DFT results

| crystal | space group | system | method | remark | result |
|---|---|---|---|---|---|
| Rh(111) with adsorbed AlH | - | - | RPBE//rev-vdW-DF2 | the same calculation in rev-vdW-DF2 missed its lab check | formation energy (against Al(s) and H2(g)) -1.12 eV |
| Mn at the symmetric tilt GB in hcp Ru with boundary plane (11-22) and tilt axis [1-100] | - | substituting for Ru, 4.23 solute atoms per nm² | r2SCAN + Landauer transport | this method missed its lab check on pure metals' clean boundaries; the functionals differ widely on the added resistance; what a magnetic solute adds depends strongly on the functional; may not be converged | specific resistance of one spin channel alone (spin up) 1.12 fΩ m²; specific resistance of one spin channel alone (spin down) 1.21 fΩ m² |
| SiH3(NMe2) adsorbed on bare CoSi2(111), ending in a Si-Co-Si trilayer | - | coverage 0.91 per nm², intact | rev-vdW-DF2 | at best metastable, as a reacted form is lower in r2SCAN+rVV10 | shortest bond from adsorbate N to surface Si 2.05 Å |
| Si(NHSiH3)3-NH2 + NH4⁺/HF2⁻ reaction in water (Si–N cleavage, silicon nitride cluster model) | - | 3 further explicit waters, etchant at 1 mol/L, its parts already together, associative path | LC-ωPBE-D3(BJ)/SMD//B3LYP-D4 | this method missed its lab check; ωB97M-V's Si-N barriers are far below those from measured etch rates | Gibbs energy barrier at 25 °C (largest rise from the reactants or any minimum reached first) 40.6 kJ/mol; log10 of the Eyring rate per bond in s⁻¹ (25 °C, 1 mol/L of preassociated etchant) 5.7 |
| amorphous In-Ga-Zn oxide (In:Ga:Zn = 4:1:1) | - | In atom (bonded to 5 O; 3.52 Å from the defect) at interstitial H (charge -1; as a hydroxyl; nearest metals In at 2.3 Å, Zn at 2.4 Å, In at 2.6 Å, In at 2.7 Å and In at 3.4 Å) | DFT-r2SCAN | not checked against measurements; a learned potential made the glass; it may ionize in a larger cell; metals trap two of the electrons, and in HSE06 such forms are almost never as stable as charge +1; includes a lasting rearrangement of the glass; without the cell's charged background, about 0.2 eV higher per unit of positive charge; with the core hole its sign may differ | initial-state In 1s binding-energy shift (relative to its element's mean in the defect-free film) -0.02 eV; initial-state In 1s binding-energy shift (relative to the same atom without the defect) -0.10 eV |
| h-BN | P63/mmc | Zr on B's site | r2SCAN+rVV10 with HSE06 band edges | this method missed its lab check | highest stable charge 1 e; lowest stable charge -1 e |
| wurtzite-type CoO(0001) surface with a bridging OH coverage of 5.7 nm⁻² (model of the native oxide of Co) | - | reaction Ru(tmm)(CO)3 → C7H5O3Ru* + H* (by C-H scission, and then H2O leaves to the gas; Ru(tmm)(CO)3 = tricarbonyl(trimethylenemethane)ruthenium) at a full inhibitor layer of acetylacetone (enol) (bound by Hacac + OH* → C5H7O2* + H2O; 2.8 per nm²), 1.40 nm² cell | r2SCAN+rVV10 | - | Bader charge of the reacting Co atom at the transition state 1.23 e; Bader charge of the reacting O atom at the transition state -1.27 e; Bader charge of the reacting C atom at the transition state -0.47 e; Bader charge of the reacting H atom at the transition state 0.56 e |
| dissociation of rearranged GeBrI3⁺ into GeI3 and Br⁺ in the gas phase | - | - | ωB97M-V//ωB97X-D3(BJ) | not checked against measurements | dissociation energy at 0 K 5.29 eV |
| the reactant complex of the gas-phase ligand exchange Ir(acac)(CO)2 + Al(CH3)2Cl → IrCl(CO)2 + Al(acac)(CH3)2 | - | singlet; acac: acetylacetonate | ωB97X-D3(BJ) | - | entropy at 298 K and 1 bar relative to the separated reactants -193.2 J/(mol K); total Hirshfeld charge on the first reactant's atoms 0.33 e |
| gaseous Hf(NMe2) | - | name: (dimethylamido)hafnium | ωB97M-V without VV10//ωB97X-D3(BJ) | - | dipole moment 1.05 D |
| single Pt atom on free-standing monolayer 1H-MoS2 with a single Mo vacancy | - | - | r2SCAN+rVV10 | this method missed its lab check | binding energy (at its deepest site, against the free atom, positive if bound) 8.67 eV; energy relative to the free atom (at the transition state for passing through) -7.82 eV; energy relative to bulk Pt (at its deepest site) -2.56 eV; energy relative to bulk Pt (at the transition state for passing through) -1.71 eV; energy relative to an adatom on the pristine sheet (at its deepest site) -5.56 eV; energy relative to an adatom on the pristine sheet (at the transition state for passing through) -4.71 eV |
| SiO2(101) (α-cristobalite, 4.9 single silanols/nm²) | - | band of the symmetric C-H stretch of CH2 bonded to C and Si (one mode per cell) at the reacting site after the step O-H* + Si(nPr)Cl3 → O-Si(nPr)Cl2* + HCl, 1.6 nm² cell | DFT-PBEsol | such values missed their lab check in r2SCAN+rVV10; the product may have lower forms | harmonic wavenumber 2937 cm-1 |